Computed values

Zr2O(PO4)2 (Cmce) by r²SCAN+rVV10 => shear modulus of elasticity 66 GPa, elastic modulus 174 GPa
Cu3ScSe3 (R-3) by r²SCAN+rVV10 => shear modulus of elasticity 34 GPa, elastic modulus 89 GPa
Mg3Si2Se6 (P-31c) by r²SCAN+rVV10 => shear modulus of elasticity 30 GPa, elastic modulus 75 GPa
majindeite (Mg$_2$Mo$_3$O$_8$) by r²SCAN+U => shear modulus of elasticity 84 GPa, elastic modulus 219 GPa
Cd$_3$Mg$_2$S$_4$Te (I$\bar{4}$m2) by r²SCAN+rVV10 => shear modulus of elasticity 16 GPa, elastic modulus 44 GPa
MnO$_6$Ti$_2$ (P4$_2$/mnm) by r²SCAN+U => shear modulus of elasticity 121 GPa, elastic modulus 310 GPa
BaCaSn (Pnma) by r²SCAN+rVV10 => shear modulus of elasticity 20 GPa, elastic modulus 50 GPa
CuInSe$_4$Si (I$\bar{4}$) by r²SCAN+rVV10 => shear modulus of elasticity 21 GPa, elastic modulus 54 GPa